First-principles data

Formula; Space group; System; Functional; Remark; Result
orthorhombic NiGe; Pnma; (001) surface, 8.8 Å film; DFT-LDA; doubtful: it includes the strain energy of another functional's geometry; surface energy 1.88 J/m^2
zinc-blende Si0.5Ge0.5 (110) surface; -; 9.8 Å film with H-terminated surfaces; DFT (PBEsol); -; conduction band minimum below the vacuum level 3.51 eV
tetragonal LaOBiS2; -; nanosheet, 1-layer slab; DFT-LDA; doubtful: it includes the strain energy of another functional's geometry; energy of cleavage 0.47 J/m^2
orthorhombic CoNiSi2 (010) surface; Pmn2_1, No. 31; 5.2 Å thick film; r2SCAN meta-GGA; -; density of states within about 0.2 eV of the Fermi energy 0.912 states/eV per atom